Calculations on cubic Ba$_{2}$LuPO$_{6}$ [#225] ((001)-plane biaxial strain: +1.6%, cell clamped out of plane) with PET-MAD-S 1.6 (machine-learned potential) yield a frequency of the lowest Γ-point optical mode (negative values denote imaginary frequencies) of 137.8 cm⁻¹.
With PET-OMAD-S (machine-learned potential), we obtain for monoclinic Nb$_{2}$Zr$_{4}$B$_{3}$C [#5] a frequency of the lowest Γ-point optical mode (negative values denote imaginary frequencies) of 144.6 cm⁻¹.
Calculations on BSe [P-3m1] with rev-vdW-DF2 yield a frequency of the lowest Γ-point optical mode (negative values denote imaginary frequencies) of 125.9 cm⁻¹, a direction-averaged lattice contribution to the thermal conductivity at room temperature of 68.68 W/m-K, a lattice thermal conductivity perpendicular to the c axis at room temperature of 101.1 W/m-K and an orientation-averaged phonon thermal conductivity at room temperature for isotopically pure material of 133.0 W/m-K.
Calculations on orthorhombic TaNb$_{5}$As$_{2}$P$_{4}$ [#44] (-1% isotropic strain within the (001) plane) with DFT (PBEsol) yield a frequency of the lowest Γ-point optical mode (negative values denote imaginary frequencies) of 61.97 cm⁻¹.
With PET-OMat-S (machine-learned potential), we obtain for monoclinic Mg$_{2}$CoZn$_{2}$Ag [#12] a frequency of the lowest Γ-point optical mode (negative values denote imaginary frequencies) of 57.91 cm⁻¹.
With PET-OMat-S (machine-learned potential), we obtain for CaLaZnCu [P3m1] a frequency of the lowest Γ-point optical mode (negative values denote imaginary frequencies) of 70.73 cm⁻¹.
With SevenNet-0 (machine-learned potential), we obtain for hexagonal LaAuAl [#189] a frequency of the lowest Γ-point optical mode (negative values denote imaginary frequencies) of 42.94 cm⁻¹.
With r2SCAN+D3(BJ), we obtain for tetragonal Mg$_{4}$ZnSe$_{5}$ [#87] a frequency of the lowest Γ-point optical mode (negative values denote imaginary frequencies) of 10.61 cm⁻¹, an average electronic part of the relative permittivity of 6.585 and a mean long-wavelength refractive index of 2.566.
With r2SCAN meta-GGA, we obtain for trigonal BaTiNb$_{2}$O$_{8}$ [#164] ([11$\bar{2}$0] axis strained uniaxially by -3%) a frequency of the lowest Γ-point optical mode (negative values denote imaginary frequencies) of -29.12 cm⁻¹, an average electronic part of the relative permittivity of 3.903 and a mean long-wavelength refractive index of 1.976.
Calculations on NaIrF6 [R-3] with DFT (PBEsol) (remark: doubtful: it relaxed to a cell whose proportions differ from the given one's by over 8%) yield a frequency of the lowest Γ-point optical mode (negative values denote imaginary frequencies) of 50.41 cm⁻¹.
Calculations on MgSbSe2Br [C2/m] with r2SCAN meta-GGA yield a frequency of the lowest Γ-point optical mode (negative values denote imaginary frequencies) of 43.61 cm⁻¹.
With Stillinger-Weber (force field), we obtain for hexagonal HgZn$_{2}$S$_{3}$ [#186] a frequency of the lowest Γ-point optical mode (negative values denote imaginary frequencies) of 28.92 cm⁻¹.
Calculations on trigonal In$_{2}$Ga$_{2}$As$_{3}$Sb [#156] (-0.5% isotropic strain within the (0001) plane) with PET-OMat-S (machine-learned potential) yield a frequency of the lowest Γ-point optical mode (negative values denote imaginary frequencies) of 30.61 cm⁻¹.
With PET-MAD-S 1.6 (machine-learned potential), we obtain for cubic RbRaF$_{6}$ [#200] ([001] axis strained uniaxially by +2%) a frequency of the lowest Γ-point optical mode (negative values denote imaginary frequencies) of 95.11 cm⁻¹.
With r2SCAN meta-GGA, we obtain for tetragonal barium cuprate [#123] a frequency of the lowest Γ-point optical mode (negative values denote imaginary frequencies) of 138.9 cm⁻¹.
Calculations on hexagonal Lu$_{2}$CN$_{2}$O$_{2}$ [#194] with DFT (PBEsol) yield a frequency of the lowest Γ-point optical mode (negative values denote imaginary frequencies) of 16.25 cm⁻¹, an average electronic part of the relative permittivity of 4.248, a direction-averaged lattice contribution to the thermal conductivity at room temperature of 6.021 W/m-K, a lattice thermal conductivity perpendicular to the c axis at room temperature of 7.165 W/m-K, a lattice thermal conductivity parallel to c (300 K) of 3.732 W/m-K and an orientation-averaged phonon thermal conductivity at room temperature for isotopically pure material of 6.022 W/m-K.
Calculations on trigonal AgTl$_{2}$GaF$_{6}$ [#164] with PET-MAD-S 1.6 (machine-learned potential) yield a frequency of the lowest Γ-point optical mode (negative values denote imaginary frequencies) of 39.40 cm⁻¹.
Calculations on cubic PtAgZn$_{2}$ [#225] with HISS yield a frequency of the lowest Γ-point optical mode (negative values denote imaginary frequencies) of 103.5 cm⁻¹.
Calculations on gamma-titanium aluminide with DFT-LDA yield a frequency of the lowest Γ-point optical mode (negative values denote imaginary frequencies) of 274.2 cm⁻¹.
With Stillinger-Weber (force field), we obtain for rhombohedral Hg$_{2}$Zn$_{4}$S$_{5}$Se [#160] ((0001)-plane biaxial strain: +2%, cell clamped out of plane) a frequency of the lowest Γ-point optical mode (negative values denote imaginary frequencies) of 29.55 cm⁻¹.
Calculations on hexagonal Hf$_{6}$NiAl$_{2}$ [#189] with r2SCAN meta-GGA yield a frequency of the lowest Γ-point optical mode (negative values denote imaginary frequencies) of 95.00 cm⁻¹.
Calculations on tetragonal CaY$_{2}$SnC [#123] with PET-MAD-S 1.6 (machine-learned potential) yield a frequency of the lowest Γ-point optical mode (negative values denote imaginary frequencies) of 106.7 cm⁻¹.
Calculations on Ti2GeSSe5 [P3m1] with r2SCAN+rVV10 yield a frequency of the lowest Γ-point optical mode (negative values denote imaginary frequencies) of 22.99 cm⁻¹.
Calculations on rhombohedral In$_{4}$GaP$_{2}$Sb$_{3}$ [#160] (+2.4% isotropic strain within the (0001) plane) with N12 yield a frequency of the lowest Γ-point optical mode (negative values denote imaginary frequencies) of 28.80 cm⁻¹.